DFT results

## MoV3Nb2 [R-3m], ε_biax = -1% in the (0001) plane
hybrid DFT (HSE06) results
volume: 15.2 A^3/atom

## Ag3Nb [P4/nmm], with the lattice vectors of HfAg3
DFT (r2SCAN) results
DOS within ~0.2 eV of EF: 0.488 states/eV per atom